In-Ga-O in the amorphous phase (In:Ga at. ratio 1:5), Ga atom (bonded to 4 O; 2.99 Å from the defect) at an O vacancy holding one H (charge +1; as H on metal; the missing O was bonded to 1 In and 2 Ga; nearest metals Ga at 2.0 Å, In at 2.1 Å, Ga at 3.0 Å, Ga at 3.1 Å and Ga at 3.6 Å)
functional: LAK on r²SCAN geometries
remark: such values missed their lab check; a learned potential made the glass
gallium-71 quadrupolar coupling C_Q: 23.2 MHz

amorphous Ga-Zn oxide (Ga:Zn = 5:1), Ga atom (bonded to 6 O at 1.89 to 2.19 Å) (the higher in coupling of 2 such), defect-free, quenched sample 6
functional: LAK on r²SCAN geometries
remark: such values missed their lab check; a learned potential made the glass
gallium-71 quadrupolar coupling C_Q: 25.5 MHz